DFT results

r2SCAN gives Sn-119 Mossbauer data on rhombohedral Ca₂Ag₉Sn (space group #166) a Sn isomer shift relative to CaSnO₃ or SnO₂ of 2.72 mm/s, a quadrupole splitting (QS) at the Sn site of 0.71 mm/s, a principal EFG component V_zz at the Sn site of -8.57 ×10²¹ V/m² and a η of the EFG at Sn of 0.00. r2SCAN predicts that monoclinic Ce₂PuTaN₆ (space group #14) has an E_form of -1.41 eV/atom. r2SCAN+U gives rhombohedral YNi₂SbO₆ (space group #146) a C11 of 282 GPa, a C12 of 140 GPa, a C13 of 115 GPa, a C33 of 241 GPa, a C44 of 87.9 GPa and a C14 of -5.7 GPa. r2SCAN predicts that orthorhombic Sr₃Ag₄Zn₄ (space group #71) has a free-carrier plasma energy without interband screening of 4.75 eV, a lowest principal unscreened plasma frequency of 4.48 eV, a lowest bulk plasmon energy of 4.66 eV, a photon-energy span of the clear window above the plasmon of 0.00 eV, a plasmonic figure of merit −ε′/ε″ at 633 nm of 1.4 and an α_s (opaque sample) of 24 %. r2SCAN gives tetragonal Ag₂Au₉Ge (space group #123) a 4d orbital population per Ag atom (occupied states) of 9.9, a barycentre of the filled part of the Ag 4d band referenced to the Fermi energy of -4.54 eV, a 5d orbital population per Au atom (occupied states) of 9.8, a barycentre of the filled part of the Au 5d band referenced to the Fermi energy of -4.33 eV, a 4s orbital population per Ge atom (occupied states) of 1.8 and a barycentre of the filled part of the Ge 4s band referenced to the Fermi energy of -7.95 eV. r2SCAN predicts that rhombohedral Na₄Cr₃NpS₈ (space group #166) has an E_form of -1.38 eV/atom. r2SCAN predicts that ScPd2Au (space group P4/mmm) has a Sc 3d PDOS at E_F (states/eV/Sc atom) of 0.11, a Pd 4d PDOS at E_F (states/eV/Pd atom) of 0.086 and an Au 5d PDOS at E_F (states/eV/Au atom) of 0.042. r2SCAN+rVV10 gives orthorhombic Cs₅U₂S₄AtCl₈ (space group #71) a closest S–S contact distance of 2.07 Å, a U–Cl nearest-neighbor distance of 2.67 Å, a Cs–Cl nearest-neighbor distance of 3.42 Å and a Cs–At nearest-neighbor distance of 3.74 Å. r2SCAN predicts that orthorhombic SrAg₂ZnIn (space group #44) has a Zn quadrupolar coupling constant C_Q (absolute value) of 7.18 MHz, a maximum zinc nuclear quadrupole resonance (NQR) frequency of 2.07 MHz, a principal EFG component V_zz at the In site of 5.77 ×10²¹ V/m², a η of the EFG at In of 0.98, an In quadrupolar coupling constant C_Q (absolute value) of 108 MHz and a maximum indium nuclear quadrupole resonance (NQR) frequency of 16.4 MHz. r2SCAN gives orthorhombic Sc₁₂FeIn₃ (space group #65) a magnetic moment per atom of 0.29 μB/atom. r2SCAN gives orthorhombic TaRhB₂ (space group #62) a plasma energy of 3.23 eV, a Fermi-surface rms average of v_F of 3.09 ×10⁵ m/s, a ρλ of 15.6 ×10⁻¹⁶ Ω m², a smallest intraband plasma frequency of 2.41 eV, a highest plasma frequency ω_p in any direction of 3.64 eV and a product of resistivity and electron mean free path along the most favourable axis of 13.1 ×10⁻¹⁶ Ω m². r2SCAN predicts that alpha-UB₂C has a maximum spin moment within an atomic sphere of 1.46 Bohr magnetons.